Ti<sub>2</sub>CN (No. 141), C-site Fe (FeC), atomically ordered alloy | r²SCAN | q<sub>Bader</sub>(Fe) -1.20 e | Fe site moment, m(Fe) 0 Bohr magnetons | trace of the relaxation volume tensor 7.4 Å3 | closest Fe-Ti contact 2.22 Å
non-crystalline Si<sub>4</sub>O<sub>5</sub>N<sub>2</sub>, reaction Si-O + H2 → Si-H + H-O of one molecule with one Si-O bond, for one representative 1.63 Å Si–O bond, attacked Si coordinated by 2 O and 2 N, leaving O by 2 Si, Si–O–Si angle 152° | r2SCAN+rVV10 (remark: barely checked against measurements; a learned potential made the glass; probably about 0.2 eV too low, to judge by coupled cluster on molecules; the highest of 2 saddles) | energy of the activated complex relative to the free gas and the bare glass 2.74 eV | reaction barrier measured from the molecule's most stable state beside the bond 2.88 eV
bare, unpassivated NiSi(010) (space group No. 62, Pnma setting, b shortest), C atom (bonded to 3 H and N) of intact adsorbed MeNH2, 0.89 nm⁻² coverage | r2SCAN ΔSCF on r2SCAN+rVV10 geometries (remark: its lab check passed, but had no case like this; the thin slab distorts; the surface is metastable, as it has a lower form) | E<sub>B</sub>(C 1s) (E<sub>F</sub> = 0, calibrated to one experimental line) 286.75 eV
elementary step CH<sub>3</sub>CC* → CH<sub>2</sub>CC* + H* on the Al/Cu-terminated η2-CuAl(001) surface, with cell axes ordered b < c < a | optB88-vdW//rev-vdW-DF2 (remark: not checked against measurements) | reaction energy at infinite separation of the adsorbed species 0.03 eV
surface reaction Rh(CH<sub>2</sub>CHCHCH<sub>2</sub>)* + O* ⟶ Rh(CH<sub>2</sub>CHCHCH)* + OH* on the Rh(100) slab | rev-vdW-DF2 | stretched C-H bond length in the TS geometry (bond breaking) 1.40 Å | H-O separation at the saddle point for the nascent bond 1.20 Å | modulus of the imaginary harmonic frequency of the transition structure on a rigid slab 1368 cm-1 | q<sub>Bader</sub>(ads) at the TS -0.64 e | zero-point energy correction to the forward activation energy -0.15 eV
monoclinic ZrO2 (P21/c), Nb on Zr's site next to Si on Zr's site, in its lowest form at each charge | HSE06 (remark: not checked against measurements) | change in defect formation energy at -1.5% volumetric strain under hydrostatic deformation, charge state +1, Fermi level at the VBM -107 meV | change in defect formation energy at +1.5% volumetric strain under hydrostatic deformation, charge state +1, Fermi level at the VBM 87 meV | E<sub>form</sub>(ε<sub>biax</sub> = -2%) − E<sub>form</sub>(ε<sub>biax</sub> = 0), (001) plane, q = +1, E<sub>F</sub> = E<sub>V</sub> -471 meV | E<sub>form</sub>(ε<sub>biax</sub> = +2%) − E<sub>form</sub>(ε<sub>biax</sub> = 0), (001) plane, q = +1, E<sub>F</sub> = E<sub>V</sub> 175 meV | ΔE<sub>f</sub> (q = +1, E<sub>F</sub> = E<sub>VBM</sub>) at -1% strain under uniaxial stress along [100] -30 meV | ΔE<sub>f</sub> (q = +1, E<sub>F</sub> = E<sub>VBM</sub>) at +1% strain under uniaxial stress along [100] 24 meV
AlF<sub>3</sub>/α-AlF<sub>3</sub>(01-12) with one AlF<sub>3</sub> unit added, ligand transfer F* + B(CH3)3 → CH3* + BF(CH3)2, which hands CH3 to the added Al atom (originally bonded to 5 F), periodic surface cell, 1.92 nm² in area | RPBE//r2SCAN+rVV10 (remark: r2SCAN+rVV10 missed its lab check on barriers; a higher saddle may lie on the way; the saddle covers only a later part of the step) | ΔE‡ relative to the adsorbed state 0.67 eV | saddle-point energy relative to the separated reactants 0.94 eV | maximum energy climb along the path through desorption, from any state to a later one 0.94 eV
cleavage of the Si–O bond in the cluster model Si(NH<sub>2</sub>)<sub>3</sub>–OSiH<sub>3</sub> of silicon oxynitride by HF with H<sub>3</sub>PO<sub>4</sub> in water, associative reaction path, 1 M etchant as a preformed complex, 3 added explicit waters | ωB97M-V/C-PCM//B3LYP-D4 (remark: this method missed its lab check; probably overstates the barrier, as another protonated group would leave first; a deeper minimum may come first, from which it would be higher) | overall free-energy barrier ΔG‡ (25 °C, largest climb from the reactants or any earlier minimum) 102.4 kJ/mol | decadic logarithm of the Eyring–Polanyi rate per bond in s⁻¹ at 25 °C with the pre-formed etchant complex at 1 mol dm⁻³ -5.2
amorphous In-Ga-Zn oxide (In:Ga:Zn = 1:3:2), Zn atom (bonded to 4 O; 2.32 Å from the defect) at interstitial H (charge -1; as H on metal; nearest metals Ga at 1.6 Å, Zn at 2.3 Å, Zn at 2.4 Å, Ga at 2.7 Å and Zn at 3.1 Å) | LAK on r2SCAN geometries (remark: such values missed their lab check; a learned potential made the glass; usually not the lowest form at this charge) | ⁶⁷Zn quadrupole coupling constant (C_Q) 32.7 MHz
SiH<sub>2</sub>Cl<sub>2</sub>* dissociation into SiH<sub>2</sub>Cl* and Cl* on Si-terminated Mo<sub>3</sub>Si(110) with 14.8 preadsorbed F atoms per nm², slab area 1.35 × 10⁻¹⁴ cm² per cell | harmonic transition-state theory on rev-vdW-DF2 (remark: this method missed its lab check on clean surfaces' barriers; the surface itself rearranges; the layer rearranges into a lower form than its reference; it may split as it lands; the layer has a lower arrangement that the search missed; counts from the reactant's rearranged layer; the top may be too high, as its layer is in a higher form than the reactant's; may include a further rebuilding of the surface) | log10(k<sub>1</sub>/s⁻¹), forward step, T = 200 °C -13.1 | log10(k<sub>1</sub>/s⁻¹), forward step, T = 300 °C -8.8 | log10(k<sub>1</sub>/s⁻¹), forward step, T = 400 °C -5.8
a free-standing (001) film of 6 cation layers cut from antipolar orthorhombic (Pbca) Hf0.5Zr0.5O2, indexed on a 10.0 × 5.2 × 5.1 Å cell, Hf and Zr in alternate planes, with 2 × (O replaced by NH) on each face per 53 Å² cell | r2SCAN+rVV10 (remark: not checked against measurements) | average bond length of 4-fold coordinated surface O 2.22 Å | average q<sub>Bader</sub> of surface O bound to 4 cations -1.35 e
AbC AcB-stacked SnSSe on ZrS<sub>2</sub>, with SnSSe ordered S-Sn-Se from the bottom, site letters run upward, cations lowercase and anions uppercase, layers constrained to equal in-plane lattice constants | LDA (remark: not checked against measurements) | energy of the valence band top measured from the vacuum level above -5.985 eV | CBM energy referenced to the top-surface vacuum level -5.244 eV
Sb_4 cluster supported on bare rutile TiO<sub>2</sub>(110), unreacted adsorbed state | rev-vdW-DF2 (remark: the same calculation in r2SCAN+rVV10 missed its lab check; depends on the slab's thickness) | E(heaped or upright) − E(flat-lying) -0.50 eV
β-Si3N4(0001) with 6.0 NH2 and 6.0 NH per nm², N atom (in a molecule with no bond to the surface; bonded to N and C) of intact adsorbed benzotriazole, coverage 0.67 per nm² | r2SCAN on r2SCAN+rVV10 geometries (remark: less sure, as electrons probably drifted into a level that the hole pulls down) | Bader charge of N with the core hole (hole charge included) -0.72 e | number of electrons gained by the adsorbate on core-hole formation from Bader analysis, which overestimates the charge transfer 0.11
amorphous mixed oxide of indium, gallium and zinc in the atomic proportions 4:2:3, In atom (with a share of the trapped electrons; neighbours O at 2.10, 2.22, 2.24, 2.37 and 2.45 Å; nearest metal In at 2.82 Å; 2.13 Å from the defect) at an O vacancy holding one H (charge -1; as H on metal; the missing O was bonded to 2 In and 2 Zn; nearest metals In at 1.7 Å, In at 2.1 Å, Zn at 2.3 Å, Zn at 2.3 Å and In at 3.2 Å) | HSE06 on r2SCAN geometries (remark: such values missed their lab check, which had only other elements; a learned potential made the glass; metals trap two of the electrons, and in HSE06 such forms are almost never as stable as charge +1) | ¹¹⁵In NMR quadrupolar coupling parameter C_Q -268 MHz | asymmetry η<sub>Q</sub> of the quadrupole coupling tensor 0.76
otherwise clean Ge(001)-2×1, reaction PHC(CH3)3* → PC(CH3)3* + H* (decomposition of an adsorbed fragment; the group's H moves to a surface Ge atom that is bonded to its site, and its P atom bonds to a surface Ge atom that is bonded to its site) at neighbouring atoms of two dimers in one row (Ge-PHC(CH3)3 and Ge-H), 2.56 nm² cell | rev-vdW-DF2//r2SCAN+rVV10 (remark: r2SCAN+rVV10 missed its lab check on barriers) | energy barrier 0.83 eV | ΔE‡_rev 0.66 eV
Ru atom inserted into amorphous GeO<sub>2</sub>, E<sub>F</sub> halfway between the valence and conduction band edges | PBEsol on r2SCAN geometries (remark: not checked against measurements; a learned potential made the glass; a higher charge may be more stable) | charge state with the lowest formation energy 1 e
heavily Ge-doped diamond (Fd-3m, doping concentration 2.8 × 10²¹ cm⁻³, 1.56% of C lattice sites), periodically doped with neutral impurities, r2SCAN cell parameters from before doping, excluding SOC | TASK on r2SCAN geometries (remark: not checked against measurements) | doping-induced energy shift of the bottom level of the split CB edge manifold -0.049 eV | spectral weight of the lowest level formed by splitting of the conduction band edge E<sub>c</sub> 53 % | ΔE<sub>C</sub> on doping, 2nd-lowest sublevel of the split edge 0.044 eV | spectral weight of the second-lowest CBM-derived level 42 %
zinc-blende InP (F-43m), Si on In's site next to a vacancy of P, in its lowest form at each charge | HSE06 | minimum principal component of the elastic dipole tensor for q = 0 (positive = expansive) -20.0 eV | middle principal value of the elastic dipole tensor P<sub>ij</sub> at q = 0 (positive = expands the crystal) -12.4 eV | P<sub>1</sub> in the 0 charge state (elastic dipole principal values ordered P<sub>1</sub> ≥ P<sub>2</sub> ≥ P<sub>3</sub>, positive for dilatation of the crystal) -1.5 eV
zirconium(III) nitride (ZrN) (No. 225), random substitution of nitrogen by sulfur, concentration 24% on the nitrogen sublattice, 12.0 per 100 sites overall, frozen ions, orientationally averaged | LDA + Kubo-Greenwood on PBEsol geometries | residual (zero-temperature) resistivity 46.9 μΩ-cm | ratio of residual resistivity ρ<sub>0</sub> to defect content 3.9 μΩ cm per % of sites
InAl<sub>3</sub>As<sub>4</sub> (No. 215), Ru interstitial defect (Ru<sub>i</sub>), atomically ordered alloy | G0W0@r2SCAN + r2SCAN relaxation energies (remark: a lower state may be missing; less sure for a partly filled d or f shell; not converged with the cell's size; not checked against measurements) | (2+/+) level relative to the valence band maximum 0.65 eV
W diffusion along the Σ19 (116)[1-10] symmetric tilt grain boundary in bcc Mo | RPBE (remark: the same calculation in r2SCAN missed its lab check; may depend on the cell's width) | E<sub>m</sub> of the substitutional W–Mo vacancy pair along [1-10] 1.16 eV
Cu (fcc) sigma-7 (321)[-111] symmetric tilt grain boundary with Ni solute, substitutional at the most open Cu site, one solute per 0.96 nm² | r²SCAN (remark: this method missed its lab check) | energy of the segregated solute minus that of the solute on a substitutional site in bulk Cu 0.16 eV
wurtzite GaN (P63mc), Cd on Ga's site next to Sn on Ga's site, charge +1, spin 1/2, about Cs symmetry, nucleus: Ga with 4 N at 1.93 to 1.95 Å, 1.95 Å from the atom with the most spin | PBEsol on HSE06 geometries (remark: the isotropic part lacks core polarization) | A<sub>iso</sub>(⁶⁹Ga) -44.7 MHz | axial hyperfine coupling constant b of ⁶⁹Ga (with A∥ = a + 2b) 1.86 MHz